{"formula": "isolated Cu adatom on Ru(0001) with 0.25 ML of Cu substituted into the surface layer", "xc": "DFT (PBEsol)", "remark": "not checked against measurements; the added element's arrangement is assumed", "hopping diffusion barrier in the easiest direction [eV]": 0.228}
{"formula": "uncovered (110) face of molybdenum", "case": "Cl atom (bonded to Si, and to Mo of the surface) of intact adsorbed SiH2Cl2, areal coverage of 0.89 per square nanometer", "xc": "PBEsol ΔSCF on r²SCAN+rVV10 geometries", "remark": "its lab check passed, but had no case like this; at best metastable, as a reacted form is lower", "core-level Cl 2p3/2 binding energy (from the Fermi level, calibrated to one measured line) [eV]": 198.90}
{"formula": "gaseous MoCl(CO)4⁻", "case": "singlet, anion of: tetracarbonylchloromolybdenum", "xc": "ωB97X-D3(BJ)", "Mo-Cl distance [Å]": 2.462, "shortest Mo-C distance (center to ligand) [Å]": 1.921, "longest Mo-C distance (center to ligand) [Å]": 2.037, "smallest C-Mo-C angle [degrees]": 85, "largest C-Mo-C angle [degrees]": 172, "smallest C-Mo-Cl angle [degrees]": 94}
{"formula": "calcium disilicide", "sg": "R-3m, no. 166", "case": "Ca–vacancy pair on the Si sublattice", "xc": "DFT (PBEsol)", "remark": "the same calculation in r2SCAN missed its lab check on diffusion in compounds; a lower path may exist; may not be converged with the cell's size", "migration barrier (along c) [eV]": 4.18, "activation energy of diffusion, formation plus migration (along c, stoichiometric crystal at 300 °C) [eV]": 7.23}
{"formula": "short-circuited Ir(110)/Pca2_1-Hf₀.₅Zr₀.₅O₂(001)/Ir(110) heterostructure", "case": "t_FE = 8 cation layers, ordered alloy, Ir (FCC) strained to match the FE, single domain, abrupt metal/FE interfaces, P = 0 for cubic fluorite", "xc": "TASK on r²SCAN+rVV10 geometries", "remark": "the same calculation in r2SCAN+rVV10 missed its lab check; includes any change in the interface's bonding", "change in the electron barrier on polarization switching (pointing away from the electrode minus toward it) [eV]": -0.12}
{"formula": "the Σ33 (554)[1-10] symmetric tilt grain boundary in bcc Nb", "xc": "DFT (PBEsol)", "remark": "the same calculation in r2SCAN missed its lab check", "grain boundary energy [J/m²]": 1.340}
{"formula": "w-aluminum nitride", "case": "Pt on the Al site", "xc": "DD-RSH-CAM", "highest stable charge [e]": 3, "lowest stable charge [e]": -3}
{"formula": "adsorbed NH on Al-terminated RuAl(100)", "xc": "r²SCAN+rVV10//rev-vdW-DF2", "remark": "the same calculation in rev-vdW-DF2 missed its lab check", "formation energy (against NH3(g) and H2(g)) [eV]": -0.14}
{"formula": "purple gold", "sg": "Fm-3m, no. 225", "case": "C1 (fluorite) structure, fully relaxed tensile deformation in the [100] direction", "xc": "RPBE", "true tensile stress (at 1% tensile strain) [GPa]": 0.62, "true tensile stress (at 2.5% tensile strain) [GPa]": 1.53, "true tensile stress (at 5% tensile strain) [GPa]": 2.89, "true tensile stress (at 7.5% tensile strain) [GPa]": 4.17, "true tensile stress (at 10% tensile strain) [GPa]": 5.54, "true tensile stress (at 12.5% tensile strain) [GPa]": 7.05}
{"formula": "gas-phase dissociative electron attachment e⁻ + SnEt → Sn⁻ + C2H5", "xc": "ωB97M-V//ωB97X-D3(BJ)", "remark": "not checked against measurements", "thermochemical threshold energy at 0 K [eV]": 0.93}
{"formula": "short-circuited Mo(110)/Pca2_1-Hf₀.₅Zr₀.₅O₂(001)/Mo(110) heterostructure", "case": "8-cation-layer ordered-alloy film, bcc-Mo electrodes strained to the film lattice, monodomain, sharp interfaces, P relative to cubic fluorite, topmost cation layer fully substituted with Y, 1/2 O vacancies at the top interface per cation in that layer, P pointing away from the top electrode", "xc": "r²SCAN+rVV10", "remark": "not checked against measurements", "out-of-plane polarization in the film's middle as a share of the bulk's [%]": 67}
{"formula": "the gas-phase dissociative electron attachment e⁻ + BHEt → BH + C2H5⁻", "xc": "ωB97M-V//ωB97X-D3(BJ)", "remark": "not checked against measurements", "thermochemical threshold energy at 0 K [eV]": 3.64}
{"formula": "reaction Rh(cod)(Cp)* → Rh(Cp)* + cod* on Rh(111) precovered with 5.7 NH per nm²", "case": "1.57 nm² cell, cod: 1,5-cyclooctadiene", "xc": "RPBE//rev-vdW-DF2", "remark": "DFT didn't follow the whole path; it binds differently on the clean surface; the clean surface's value is doubtful", "energy of the transition state less that on the clean surface, both relative to the gas [eV]": 0.88}
{"formula": "gas-phase dissociation Mo(NtBu)2(OH)⁺ → Mo(NtBu)(OH)⁺ + NtBu", "xc": "ωB97M-V//ωB97X-D3(BJ)", "remark": "not checked against measurements", "dissociation energy at 0 K [eV]": 4.23}
{"formula": "methylated a-SiO₂ slab modeling SiOCH, bearing 2.8 Si-CH₃ groups and 1.4 OH groups per nm²", "case": "reaction [C5H8O2]H* + RuO4 → [C5H8O2]ORuO2(OH)* at a full inhibitor layer of pivalic acid (bound by tBuCOOH + OH* → C5H9O2* + H2O; 0.7 per nm²), 10 Pa gas pressure, 1.45 nm² cell", "xc": "transition-state theory on ωB97M-V//r²SCAN+rVV10", "remark": "not checked against measurements; its electronic state is in doubt; one patch of a glass that a learned potential made; the slab may have a lower form; with estimated vibrations", "Arrhenius activation energy of the reaction from the adsorbed state (250 °C) [eV]": 1.08, "log10 of the rate constant of the reaction from the adsorbed state in s⁻¹ (250 °C)": 1.2, "log10 of the reverse rate constant in s⁻¹ (250 °C)": -16.0, "log10 of the reaction probability per collision (250 °C)": -9.5}
{"formula": "one W atom on free-standing monolayer 1H-MoS2 with one S vacancy in the upper face, at 6% biaxial tension", "xc": "HSE06+rVV10 on r²SCAN+rVV10 geometries", "remark": "the same calculation in r2SCAN+rVV10 missed its lab check", "binding energy (at its deepest site, against the free atom, positive if bound) [eV]": 6.21, "energy relative to the free atom (at the transition state for passing through) [eV]": -5.20, "energy relative to an adatom on the pristine sheet (at its deepest site) [eV]": -0.23, "energy relative to an adatom on the pristine sheet (at the transition state for passing through) [eV]": 0.78}
{"formula": "free-standing (-101) slab of monoclinic (P21/c) HfO₂ with 8 cation layers", "case": "35 Å² surface cell, 3 HCl added to each of the top and bottom faces", "xc": "r²SCAN+rVV10", "remark": "not checked against measurements", "spacing between cation layers 1 and 2 (counted from the surface, mean of both faces) [Å]": 1.877, "spacing between cation layers 2 and 3 (counted from the surface, mean of both faces) [Å]": 2.019, "spacing between cation layers 3 and 4 (counted from the surface, mean of both faces) [Å]": 1.976, "spacing between cation layers 4 and 5 (counted from the surface, mean of both faces) [Å]": 1.973}
{"formula": "aluminum antimonide", "sg": "F-43m, no. 216", "case": "intrinsic-type stacking fault on the (111) plane, free-hole density of 2×10²⁰ /cm³", "xc": "LDA on r²SCAN geometries", "remark": "not checked against measurements", "fault energy [mJ/m²]": 22.2}
{"formula": "Cl atom loss on electron ionization of gaseous TeO₂Cl₂ leaving a rearranged TeO₂Cl⁺ cation and 2 free electrons", "xc": "CCSD(T)//ωB97X-D3(BJ)", "remark": "not checked against measurements", "thermochemical threshold energy at 0 K [eV]": 11.74}
{"formula": "the reaction RuO2* → RuO* + O* on Ru/Si-terminated CsCl-type RuSi(110)", "xc": "harmonic transition-state theory on RPBE//rev-vdW-DF2", "remark": "the surface itself rearranges; the barrier may be too low, as DFT didn't follow the whole path; the barrier may be far too high, as the path may not begin at the reactant's lowest pose", "log10 of the forward rate constant in s⁻¹ (200 °C)": -1.0, "log10 of the forward rate constant in s⁻¹ (300 °C)": 1.5, "log10 of the forward rate constant in s⁻¹ (400 °C)": 3.3}
{"formula": "a-SiC:H with 42 at.% H (modeled as Si₄₀C₄₄H₆₀)", "case": "reaction Si-H + H2O → Si-OH + H2 of one molecule with one Si-H bond, one 1.48 Å bond sampled as typical, leaving H initially bonded to 1 Si, attacked Si lying 1.48 Å from its H neighbour and 1.87, 1.89 and 1.90 Å from its three C neighbours", "xc": "transition-state theory on r²SCAN+rVV10", "remark": "not checked against measurements; the glass is a bond-switching model; other bonds change too; no tunnelling or back reaction", "log10 of the prefactor in s⁻¹ (including the zero-point term, 25 °C)": 12.4, "log10 of the rate constant in s⁻¹ (once the molecule is beside the bond, 400 °C)": -8.1, "log10 of the rate per bond in s⁻¹ (in equilibrium with the gas at 1 bar, 400 °C)": -12.5, "log10 of the prefactor in s⁻¹ (including the zero-point term, 400 °C)": 11.7, "log10 of the rate constant in s⁻¹ (once the molecule is beside the bond, 900 °C)": 0.1, "log10 of the rate per bond in s⁻¹ (in equilibrium with the gas at 1 bar, 900 °C)": -4.9}
{"formula": "rhombohedral aluminum trifluoride", "case": "Ru at an interstitial site", "xc": "DD-RSH-CAM", "remark": "a lower state may be missing; less sure for a partly filled d or f shell; the carriers may be the host's own; a charge may not be stable; the host's gap may be too wide; the guest may have taken a host atom's site; this method missed its lab check", "transition level above valence band (+4/+3) [eV]": 3.17, "transition level below conduction band (+4/+3) [eV]": 12.35}
{"formula": "indium", "sg": "I4/mmm, no. 139", "case": "single-crystalline, specularity parameter p = 0, average over crystal orientations", "xc": "PBEsol + a Boltzmann size-effect model", "remark": "not checked against measurements", "square-wire resistivity at 295 K (5 nm wide) [μΩ cm]": 21.6, "square-wire resistivity at 295 K (10 nm wide) [μΩ cm]": 14.1, "square-wire resistivity at 295 K (20 nm wide) [μΩ cm]": 10.4, "square-wire resistivity at 295 K (50 nm wide) [μΩ cm]": 8.28}
{"formula": "low-density non-crystalline InGaZnO₄ (mass density 4.75 g/cm³)", "case": "O atom (bonded to 1 In, 1 Ga and 2 Zn; 2.71 Å from the defect) at an O vacancy holding one H (charge -1; as H on metal; the missing O was bonded to 2 In, 1 Ga and 1 Zn; nearest metals Ga at 1.7 Å, Zn at 2.6 Å, In at 2.6 Å, In at 3.0 Å and Zn at 3.4 Å)", "xc": "r2SCAN meta-GGA", "remark": "not checked against measurements; a learned potential made the glass; it may ionize in a larger cell; metals trap two of the electrons, and in HSE06 such forms are almost never as stable as charge +1; includes a lasting rearrangement of the glass; without the cell's charged background, about 0.2 eV higher per unit of positive charge; with the core hole its sign may differ", "initial-state O 1s binding-energy shift (relative to its element's mean in the defect-free film) [eV]": 0.54, "initial-state O 1s binding-energy shift (relative to the same atom without the defect) [eV]": 0.16}